Computed values

HSE06 hybrid DFT run on chalcopyrite silver thiogallate (I-42d), Ti-for-Ag substitution, substitution level 1/8 (remark: doubtful: the moment doesn't fit the electron count, so bands are partly filled on this k-mesh) finished: theoretical widest DOS gap near the Fermi level E_F = 0.974 eV, theoretical HOMO-LUMO energy gap ΔE_HL = 0.000 eV, net spin magnetisation per cell = 2.75 μ_B, maximum local spin moment = 1.646 μ_B [experiment: undoped AgGaS2 (chalcopyrite, I-42d): band gap 2.64 eV]
SCAN+rVV10 run on MgCo2B2 (I4/mmm), (100) surface, 5.1 Å film (remark: doubtful: it includes the strain energy of another functional's geometry) finished: γ_surf = 2.98 J/m²
HSE06+D3 run on Hf3Pt2Se10 (C2/m) finished: average interlayer distance d = 6.305 Å
r2SCAN meta-GGA run on CsAcCl4 (Fd-3m) finished: volume per atom = 34.7 Å³/atom
r2SCAN meta-GGA run on ScTlGeBr6(11-20) surface (P312), film thickness 10.5 Å finished: ionization potential = 6.62 eV
r2SCAN meta-GGA run on CaPt3Cu2 (P6/mmm), neutral Ca-on-Cu antisite, 36-atom cell finished: electronic density of states near the Fermi level (within about 0.4 eV) = 0.465 states/eV per atom
DFT (PBEsol) run on RhPdGa(100) surface (I4mm), film thickness 11.6 Å finished: electronic density of states near the Fermi level (within about 0.2 eV) = 0.744 states/eV per atom
HSE06 hybrid DFT run on K5AuI4 (I4/mmm), neutral Li at an interstitial site, relative to the pure elements, supercell of 30 atoms (remark: doubtful: it includes the strain energy of another functional's geometry) finished: E_form = 1.15 eV
DFT (PBEsol) run on AlNbO4 (P2), F substituting for O (site 4 of 6), 1 in 24 finished: net spin magnetisation per cell = 1 μ_B
HSE06 hybrid DFT run on Sc3Cu2Zn (P-3m1), neutral O at an interstitial site, 36-atom supercell finished: electronic density of states near the Fermi level (within about 0.4 eV) = 0.525 states/eV per atom
DFT (PBEsol) run on PtCoMn4 (P2_1/m) (remark: doubtful) finished: calculated density = 11.22 g cm⁻³, mean nearest-neighbour distance = 2.477 Å, lattice constant a = 4.407 Å, lattice constant b = 5.108 Å, unit cell dimension c = 6.230 Å, interaxial angle β in the conventional cell = 90.80 degrees
r2SCAN meta-GGA run on triiron aluminide (Fe3Al) (Fm-3m), As-for-Fe substitution (next to 8 Fe), substitution level 1/24 finished: electronic density of states near the Fermi level (within about 0.4 eV) = 0.747 states/eV per atom, spin polarization near the Fermi level = -56.47 %, net spin magnetisation per cell = 56.29 μ_B, maximum local spin moment = 2.704 μ_B